DFT results

* 4H-SiC (P63mc), silver dopant on a silicon site, 4H polytype, hexagonal silicon site, q = -1, 2 unpaired spins, without phonon-carrier scattering, orientation-averaged: PBEsol (partly with r2SCAN force constants) + T-matrix and Boltzmann transport (remark: the same calculation in r2SCAN missed its lab check on dopants that give free carriers; the defect's scattering is probably a little low; leaves out scattering by the defect's spin or reorientation; may not be converged in the phonon mesh; rough, as its electronic state depends on the k-points; the force constants are rough; sensitive to a small gap between the defect's levels) defect concentration for a 10% reduction in lattice thermal conductivity at room temperature 9.1e+17 per cm³, defect concentration for a 50% reduction in lattice thermal conductivity at room temperature 2e+19 per cm³
* wurtzite ZnO, nitrogen dopant on an oxygen site, defects with charge +1 and 2 unpaired electrons, no phonon scattering by free carriers, mean over crystal directions: PBEsol (partly with r2SCAN force constants) + T-matrix and Boltzmann transport (remark: the same calculation in r2SCAN missed its lab check on dopants that give free carriers; the defect's scattering is probably a little low; leaves out scattering by the defect's spin or reorientation; from a small supercell, whose images affect the defect strongly; sensitive to a small gap between the defect's levels) defect concentration for a 10% reduction in lattice thermal conductivity at room temperature 2.8e+19 per cm³, defect concentration for a 50% reduction in lattice thermal conductivity at room temperature 4e+20 per cm³
* β-Si3N4 (P63/m), gallium dopant on a silicon site, uncharged defect with 1 unpaired spin, mean over directions: HSE06 (partly with r2SCAN force constants) + T-matrix and Boltzmann transport (remark: the same calculation in r2SCAN missed its lab check; leaves out scattering by the defect's spin or reorientation; may not be converged in the phonon mesh; this method makes the pure crystal's conductivity far too high; a defect's relative effect may be much too large) defect concentration for a 10% reduction in lattice thermal conductivity at room temperature 3.5e+18 per cm³, defect concentration for a 50% reduction in lattice thermal conductivity at room temperature 5.2e+19 per cm³
* cubic BAs (F-43m), interstitial molybdenum atom, charge-neutral: HSE06 (partly with r2SCAN force constants) + T-matrix and Boltzmann transport (remark: the same calculation in r2SCAN missed its lab check; from a small supercell, whose images affect the defect strongly) defect concentration for a 10% reduction in lattice thermal conductivity at room temperature 1.9e+17 per cm³, defect concentration for a 50% reduction in lattice thermal conductivity at room temperature 2e+18 per cm³
* α-Ga2O3, sulfur dopant on an oxygen site, defect charge q = 0, orientation-averaged: r2SCAN + T-matrix and Boltzmann transport (remark: this method missed its lab check) defect concentration for a 10% reduction in lattice thermal conductivity at room temperature 9.5e+19 per cm³
* ZnInGaO4 (R3m), Nb on In's site, ordered model, charge +2, no free-carrier scattering, averaged over directions: PBEsol (partly with r2SCAN force constants) + T-matrix and Boltzmann transport (remark: the same calculation in r2SCAN missed its lab check on dopants that give free carriers; the defect's scattering is probably a little low; the change in the bonds probably reaches beyond the atoms calculated; the real, disordered material conducts heat much less well) defect concentration for a 50% reduction in lattice thermal conductivity at room temperature 8.5e+20 per cm³
* 2H-AlN, cerium dopant on an aluminum site, uncharged defect with 1 unpaired spin, mean over directions: r2SCAN + T-matrix and Boltzmann transport (remark: this method missed its lab check; leaves out scattering by the defect's spin or reorientation) defect concentration for a 10% reduction in lattice thermal conductivity at room temperature 1.5e+18 per cm³, defect concentration for a 50% reduction in lattice thermal conductivity at room temperature 3.5e+19 per cm³
* zinc blende ZnSe (F-43m), fluorine dopant on a selenium site, +1 charge state, F displaced from the lattice site on relaxation, without phonon–carrier scattering: PBEsol (partly with r2SCAN force constants) + T-matrix and Boltzmann transport (remark: the same calculation in r2SCAN missed its lab check on dopants that give free carriers; the defect's scattering is probably a little low; rough, as a distortion around the defect is nearly unstable) defect concentration for a 10% reduction in lattice thermal conductivity at room temperature 4e+18 per cm³, defect concentration for a 50% reduction in lattice thermal conductivity at room temperature 7.8e+19 per cm³
* AlSb (F-43m), interstitial copper atom, defects of charge +1, ignoring scattering from mobile carriers: r2SCAN + T-matrix and Boltzmann transport (remark: this method missed its lab check on dopants that give free carriers; the defect's scattering is probably a little low) defect concentration for a 10% reduction in lattice thermal conductivity at room temperature 6.4e+18 per cm³, defect concentration for a 50% reduction in lattice thermal conductivity at room temperature 9.1e+19 per cm³
* wurtzite InN, zirconium dopant on an indium site, direction-averaged, defect charge +1, carrier-phonon scattering not included: PBEsol (partly with r2SCAN force constants) + T-matrix and Boltzmann transport (remark: the same calculation in r2SCAN missed its lab check on dopants that give free carriers; the defect's scattering is probably a little low; the host's gap nearly or wholly closes in this functional) defect concentration for a 10% reduction in lattice thermal conductivity at room temperature 1.9e+19 per cm³, defect concentration for a 50% reduction in lattice thermal conductivity at room temperature 3.8e+20 per cm³